We ran DFT-r2SCAN on an O atom (bonded to 2 In, 1 Ga and 1 Zn at 1.83 to 2.22 Å) in amorphous In-Ga-Zn oxide (In:Ga:Zn = 2:3:1) (defect-free, quenched sample 8) (remark: such values missed their lab check; a learned potential made the glass; the sign means little, as η is near 1) and found that its quadrupole coupling C_Q of ¹⁷O is 2.39 MHz and its field-gradient asymmetry η is 0.92.
When an O atom (bonded to 3 Ga; 2.66 Å from the defect) at interstitial H (charge -1; as a hydroxyl; nearest metals Ga at 2.4 Å, Zn at 2.4 Å, Ga at 2.5 Å, Ga at 2.5 Å and In at 2.8 Å) in amorphous In-Ga-Zn-O (In:Ga:Zn = 1:4:1) is calculated with DFT-r2SCAN (remark: such values missed their lab check; a learned potential made the glass; metals trap two of the electrons, and in HSE06 such forms are almost never as stable as charge +1), the quadrupole coupling C_Q of ¹⁷O is 6.05 MHz and the field-gradient asymmetry η is 0.30.
When an O atom (bonded to 3 Ga at 1.85 to 1.89 Å) in amorphous Ga-Zn oxide (Ga:Zn = 5:1) (defect-free, quenched sample 3) is calculated with DFT-r2SCAN (remark: such values missed their lab check; a learned potential made the glass), the quadrupole coupling C_Q of ¹⁷O is 6.49 MHz and the field-gradient asymmetry η is 0.27.
When an O atom (bonded to 3 In at 2.04 to 2.10 Å) in amorphous In-Ga-Zn-O (In:Ga:Zn = 3:2:1) (pristine, quenched model 3) is calculated with HSE06 on r2SCAN geometries (remark: such values missed their lab check; a learned potential made the glass), the quadrupole coupling C_Q of ¹⁷O is 5.81 MHz.
We ran LAK on r2SCAN geometries on an O atom (bonded to 2 In and 1 Ga; 3.96 Å from the defect) at an O vacancy holding one H (charge -1; as H on metal; the missing O was bonded to 3 In and 1 Zn; nearest metals In at 2.0 Å, Zn at 2.2 Å, In at 2.3 Å, In at 2.3 Å and Ga at 3.0 Å) in amorphous In-Ga-Zn-O (In:Ga:Zn = 3:1:1) (remark: such values missed their lab check; a learned potential made the glass; it may ionize in a larger cell; metals trap two of the electrons, and in HSE06 such forms are almost never as stable as charge +1; includes a lasting rearrangement of the glass) and found that its quadrupole coupling C_Q of ¹⁷O is 4.17 MHz.
We ran HSE06 on r2SCAN geometries on an O atom (bonded to 1 In and 2 Ga at 1.84 to 2.21 Å) in amorphous oxide of In and Ga in the atomic ratio 1:5 (pristine, quenched model 6) (remark: such values missed their lab check; a learned potential made the glass) and found that its quadrupole coupling C_Q of ¹⁷O is 6.48 MHz.
When an O atom (bonded to 2 Ga and 1 Zn; 3.23 Å from the defect) at interstitial H (charge +1; as a hydroxyl; nearest metals Ga at 2.4 Å, Zn at 2.6 Å, Ga at 2.7 Å, Zn at 2.9 Å and Ga at 3.1 Å) in amorphous oxide of Ga and Zn in the atomic ratio 1:1 is calculated with LAK on r2SCAN geometries (remark: such values missed their lab check; a learned potential made the glass), the quadrupole coupling C_Q of ¹⁷O is 4.50 MHz.
We ran LAK on r2SCAN geometries on an O atom (bonded to 1 Ga and 2 Zn; 3.01 Å from the defect) at an O vacancy (charge +2; the missing O was bonded to 2 In and 2 Zn; nearest metals Zn at 1.8 Å, In at 2.3 Å, In at 2.3 Å, Zn at 2.8 Å and Ga at 3.3 Å) in amorphous In-Ga-Zn oxide (In:Ga:Zn = 1:1:2) (remark: such values missed their lab check; a learned potential made the glass; the sign means little, as η is near 1) and found that its quadrupole coupling C_Q of ¹⁷O is 3.33 MHz.
We ran LAK on r2SCAN geometries on an O atom (bonded to 3 In and 2 Ga; 2.93 Å from the defect) at interstitial H (charge +1; as a hydroxyl; nearest metals Ga at 2.6 Å, In at 2.7 Å, In at 2.8 Å, In at 2.8 Å and Ga at 3.1 Å) in amorphous oxide of In and Ga in the atomic ratio 2:1 (remark: such values missed their lab check; a learned potential made the glass) and found that its quadrupole coupling C_Q of ¹⁷O is -2.19 MHz.
When an O atom (bonded to 3 In and 1 Zn at 2.11 to 2.39 Å) in amorphous oxide of In and Zn in the atomic ratio 2:1 (pristine, quenched model 7) is calculated with DFT-r2SCAN (remark: such values missed their lab check; a learned potential made the glass), the quadrupole coupling C_Q of ¹⁷O is 2.92 MHz and the field-gradient asymmetry η is 0.64.
We ran HSE06 on r2SCAN geometries on an O atom (bonded to 1 In, 1 Ga and 2 Zn; to 1 In, 1 Ga and 1 Zn without the defect; 3.02 Å from the defect) at an O vacancy with one H 3.9 Å away (charge -1; as H on metal; the missing O was bonded to 1 In and 2 Ga; the metals nearest to the vacant site are In at 1.4 Å, Ga at 1.7 Å, Zn at 2.2 Å, Ga at 2.8 Å and Zn at 3.6 Å) in amorphous In-Ga-Zn-O (In:Ga:Zn = 1:2:1) (remark: such values missed their lab check; a learned potential made the glass; metals trap two of the electrons, and in HSE06 such forms are almost never as stable as charge +1) and found that its quadrupole coupling C_Q of ¹⁷O is 2.35 MHz.
When an O atom (bonded to 3 Ga; to 4 Ga without the defect; 2.87 Å from the defect) at an O vacancy with one H 2.9 Å away (charge -1; as H on metal; the missing O was bonded to 3 Ga; the metals nearest to the vacant site are Ga at 1.3 Å, Ga at 1.6 Å, Ga at 2.6 Å, Ga at 3.5 Å and Ga at 3.5 Å) in amorphous Ga2O3 (a-Ga2O3) is calculated with DFT-r2SCAN (remark: such values missed their lab check; a learned potential made the glass; metals trap two of the electrons), the quadrupole coupling C_Q of ¹⁷O is 4.83 MHz and the field-gradient asymmetry η is 0.44.
When an O atom (bonded to 2 In and 1 Zn at 1.92 to 2.11 Å) in amorphous In-Ga-Zn-O (In:Ga:Zn = 2:1:3) (pristine, quenched model 3) is calculated with DFT-r2SCAN (remark: such values missed their lab check; a learned potential made the glass), the quadrupole coupling C_Q of ¹⁷O is 5.59 MHz and the field-gradient asymmetry η is 0.34.
When an O atom (bonded to 2 Ga and 1 Zn; 3.47 Å from the defect) at an O vacancy (charge +2; the missing O was bonded to 2 Ga and 1 Zn; nearest metals Ga at 2.0 Å, Ga at 2.3 Å, Zn at 2.5 Å, Ga at 3.1 Å and Ga at 3.4 Å) in amorphous Ga-Zn oxide (Ga:Zn = 2:1) is calculated with HSE06 on r2SCAN geometries (remark: such values missed their lab check; a learned potential made the glass; includes a lasting rearrangement of the glass), the quadrupole coupling C_Q of ¹⁷O is -4.59 MHz.
We ran LAK on r2SCAN geometries on an O atom (neighbours Ga at 1.85 Å (which has 4 O), Ga at 1.87 Å (4 O), Ga at 2.01 Å (5 O); 1.96 Å from the defect) at an O vacancy with one H 3.4 Å away (charge +1; as H on metal; the missing O was bonded to 1 In and 3 Ga; the metals nearest to the vacant site are Ga at 1.8 Å, Ga at 2.0 Å, Ga at 2.2 Å, In at 2.7 Å and Ga at 3.3 Å) in amorphous In-Ga oxide (In:Ga = 1:2) (remark: such values missed their lab check; a learned potential made the glass) and found that its quadrupole coupling C_Q of ¹⁷O is 5.93 MHz and its field-gradient asymmetry η is 0.21.
We ran DFT-r2SCAN on an O atom (bonded to 4 Zn; 2.98 Å from the defect) at an O vacancy (charge 0; the missing O was bonded to 4 Zn; nearest metals Zn at 1.5 Å, Zn at 1.5 Å, Zn at 1.9 Å, Zn at 2.4 Å and Zn at 3.4 Å) in amorphous Ga-Zn oxide (Ga:Zn = 1:5) (remark: such values missed their lab check; a learned potential made the glass) and found that its quadrupole coupling C_Q of ¹⁷O is -1.85 MHz and its field-gradient asymmetry η is 0.51.
When an O atom (bonded to 1 In and 2 Ga; 2.65 Å from the defect) at interstitial H (charge +1; as a hydroxyl; nearest metals In at 2.5 Å, Ga at 2.5 Å, Ga at 2.7 Å, Ga at 3.1 Å and Ga at 3.1 Å) in amorphous In-Ga oxide (In:Ga = 1:1) is calculated with HSE06 on r2SCAN geometries (remark: such values missed their lab check; a learned potential made the glass; includes a lasting rearrangement of the glass), the quadrupole coupling C_Q of ¹⁷O is 5.02 MHz.
We ran HSE06 on r2SCAN geometries on an O atom (bonded to 2 In and 2 Zn; 2.42 Å from the defect) at interstitial H (charge -1; as H on metal; nearest metals Zn at 1.7 Å, Zn at 1.8 Å, In at 2.9 Å, Zn at 3.0 Å and Zn at 3.2 Å) in amorphous oxide of In and Zn in the atomic ratio 1:2 (remark: such values missed their lab check; a learned potential made the glass; usually not the lowest form at this charge) and found that its quadrupole coupling C_Q of ¹⁷O is 1.57 MHz.
When an O atom (bonded to 2 In and 2 Zn; 3.14 Å from the defect) at an O vacancy holding one H (charge -1; as H on metal; the missing O was bonded to 1 In, 1 Ga and 1 Zn; nearest metals Ga at 1.5 Å, Zn at 1.9 Å, In at 2.0 Å, Zn at 3.4 Å and Zn at 3.7 Å) in amorphous In-Ga-Zn-O (In:Ga:Zn = 2:1:2) is calculated with DFT-r2SCAN (remark: such values missed their lab check; a learned potential made the glass; it may ionize in a larger cell; metals trap two of the electrons, and in HSE06 such forms are almost never as stable as charge +1), the quadrupole coupling C_Q of ¹⁷O is 1.98 MHz and the field-gradient asymmetry η is 0.78.
When an O atom (bonded to 1 In and 3 Zn; 3.81 Å from the defect) at interstitial H (charge -1; as H on metal; nearest metals Zn at 1.6 Å, Zn at 1.6 Å, Zn at 2.6 Å, Zn at 2.7 Å and Zn at 2.9 Å) in amorphous oxide of In and Zn in the atomic ratio 1:5 is calculated with LAK on r2SCAN geometries (remark: such values missed their lab check; a learned potential made the glass; the structure isn't a minimum in HSE06; usually not the lowest form at this charge; includes a lasting rearrangement of the glass), the quadrupole coupling C_Q of ¹⁷O is -1.54 MHz.
When an O atom (bonded to 1 Ga and 3 Zn; 3.20 Å from the defect) at an O vacancy (charge 0; the missing O was bonded to 1 Ga and 3 Zn; nearest metals Zn at 1.4 Å, Ga at 1.7 Å, Zn at 1.9 Å, Zn at 2.4 Å and Zn at 3.4 Å) in amorphous oxide of Ga and Zn in the atomic ratio 1:2 is calculated with HSE06 on r2SCAN geometries (remark: such values missed their lab check; a learned potential made the glass), the quadrupole coupling C_Q of ¹⁷O is -3.71 MHz.
When an O atom (bonded to 2 In and 2 Zn; 3.21 Å from the defect) at an O vacancy (charge 0; the missing O was bonded to 3 In and 1 Zn; nearest metals Zn at 1.6 Å, In at 2.1 Å, In at 2.3 Å, In at 2.8 Å and In at 2.9 Å) in amorphous In-Ga-Zn-O (In:Ga:Zn = 5:1:6) is calculated with HSE06 on r2SCAN geometries (remark: such values missed their lab check; a learned potential made the glass; the sign means little, as η is near 1), the quadrupole coupling C_Q of ¹⁷O is -2.71 MHz.
When an O atom (bonded to 1 Ga and 3 Zn; to 4 Zn without the defect; 3.61 Å from the defect) at interstitial H (charge -1; as a hydroxyl; nearest metals Zn at 2.7 Å, Ga at 2.7 Å, Ga at 2.9 Å, In at 2.9 Å and Ga at 3.2 Å) in amorphous In-Ga-Zn-O (In:Ga:Zn = 1:3:2) is calculated with HSE06 on r2SCAN geometries (remark: such values missed their lab check; a learned potential made the glass; metals trap two of the electrons, and in HSE06 such forms are almost never as stable as charge +1), the quadrupole coupling C_Q of ¹⁷O is 5.03 MHz.